Calculated properties

With DFT (PBEsol), we obtain for HfMoC2 (space group P63/mmc) a DOS near EF (about ±0.2 eV) of 0.033 states/eV per atom.
Calculations on tetragonal ordered Hf0.5Ti0.5Au (space group P4mm, #99) with DFT (PBEsol) yield a DOS near EF (about ±0.2 eV) of 0.515 states/eV per atom and an average Fermi velocity of 4.385 10⁵ m/s.
With HSE06 hybrid DFT, we obtain for tetragonal MnCo2Pt (space group P4/mmm, #123) a DOS near EF (about ±0.2 eV) of 0.288 states/eV per atom, a degree of spin polarisation around EF of -46.64 % and a largest single-site spin moment (m_max) of 4.159 Bohr magnetons.
Calculations on LaNi2As2 (space group I4/mmm) (+1.5% biaxial strain in the (001) plane, other dimensions held) with SCAN yield a DOS near EF (about ±0.2 eV) of 0.509 states/eV per atom.
With DFT (PBEsol), we obtain for orthorhombic YPb2 (space group Cmcm, #63) (biaxial ε∥ = +1.5%, (100) plane) (remark: doubtful) a DOS near EF (about ±0.2 eV) of 0.476 states/eV per atom.
Calculations on Ti3NbCN3 (space group Pmm2) with AM05 yield a DOS near EF (about ±0.2 eV) of 0.392 states/eV per atom.
Calculations on tetragonal MoCu2Ni (space group P4/mmm, #123) (lattice parameters set to MoRu2Ni values) with DFT (PBEsol) yield a DOS near EF (about ±0.2 eV) of 1.148 states/eV per atom, an average Fermi velocity of 2.196 10⁵ m/s, a degree of spin polarisation around EF of -31.42 % and a largest single-site spin moment (m_max) of 1.115 Bohr magnetons.
Calculations on orthorhombic Co4HfNbSi4 (space group Cmmm, #65) with HSE06 hybrid DFT yield a DOS near EF (about ±0.2 eV) of 0.300 states/eV per atom.
With rSCAN, we obtain for cubic HfTaNbIr (space group F-43m, #216) a DOS near EF (about ±0.2 eV) of 0.843 states/eV per atom and an average Fermi velocity of 3.416 10⁵ m/s.
With MS-PBEl, we obtain for tetragonal AuAs (space group P4/nmm, #129) (lattice parameters set to InAs values) a DOS near EF (about ±0.2 eV) of 0.786 states/eV per atom and an average Fermi velocity of 4.695 10⁵ m/s.
Calculations on rhombohedral La2PtAl3 (space group R-3m, #166) with r2SCAN meta-GGA yield a DOS near EF (about ±0.2 eV) of 0.495 states/eV per atom.
Calculations on CaAgZn2 (space group R3m) with HSE06 hybrid DFT yield a DOS near EF (about ±0.2 eV) of 0.410 states/eV per atom and an average Fermi velocity of 8.621 10⁵ m/s.
Calculations on tetragonal HfPt2Si2 (space group I4/mmm, #139) with HSE06 hybrid DFT yield a DOS near EF (about ±0.2 eV) of 0.416 states/eV per atom.
With HSE12, we obtain for hexagonal ZnTi (space group P-6m2, #187) a DOS near EF (about ±0.2 eV) of 0.463 states/eV per atom.
With rMGGAC, we obtain for trigonal PbHgBe2Te4 (space group P3m1, #156) a DOS near EF (about ±0.2 eV) of 0.229 states/eV per atom.
Calculations on ZrRhPt (space group P63/mmc) with HSE06 hybrid DFT yield a DOS near EF (about ±0.2 eV) of 0.479 states/eV per atom.